MoTeSe in P3m1
functional: MACE-MPA-0 (machine-learned potential)
remark: doubtful: it includes the strain energy of another functional's geometry
formation energy per atom: -0.3 eV atom⁻¹

WPtS4 in P-6m2, biaxially strained by -2% in the (0001) plane
functional: PBE+D3(BJ)
average DOS within approximately ±0.2 eV of the Fermi level: 0.577 states/eV per atom
elastic strain energy: 8.421 meV/atom
mean in-plane stress σ_∥ (positive = tensile): -3.469 GPa

ScAl3C3 in P63/mmc
functional: DFT (PBE)
remark: doubtful: the gap is so narrow that the bands may be crossed or inverted
calculated bandgap: 0.0 eV

NbN (niobium nitride) in I41md
functional: SCAN
calculated bandgap: 0.5 eV
expt.: NbN (phase not stated): band gap 0 eV (a metal, no gap)